First-principles data

Calculations on the etch step (*Si)2(*SiH)SiF + HF(g) → (*Si)(*SiH)SiF2 + *SiH (HF breaking the Si-Si back bond; biaxially strained by +2%) on H-terminated Si(100)-(2×1) (one H per dimer atom) (1.23 nm² cell) with HSE06-D3(BJ)//r2SCAN+rVV10 (remark: its k-points omit Γ, so the gap may be too wide) yield a theoretical gap of the thin slab with its surface states (before the step) of 2.05 eV, a highest occupied level of the slab (before the step, relative to vacuum) of -5.87 eV, a lowest unoccupied level of the slab (before the step, relative to vacuum) of -3.83 eV, a theoretical gap of the thin slab with its surface states (at the transition state) of 2.02 eV and a theoretical gap of the thin slab with its surface states (with the products adsorbed) of 2.17 eV. Calculations on the etch step (*N)2SiF2 + HF(g) + HF(g) → (*N)SiF3 + *NH + HF(g) (HF breaking the Si-N back bond, with a second HF as the proton's relay; once the site has reacted with 1 HF) on amorphous Si3N4 with 4.3 F and 4.3 NH per nm² (at the Si that starts bonded to F at 1.58, F at 1.58, N at 1.72 and N at 1.74 Å, whose 1.72 Å bond breaks, 1.16 nm² cell) with r2SCAN+rVV10 (remark: its edge-sharing tetrahedra may be unusually reactive; one patch of a glass that a learned potential made; one site of one small amorphous model; the surface is metastable, as it has a lower form) yield a theoretical gap of the thin slab with its surface states (after the step, with any gaseous product gone) of 4.20 eV.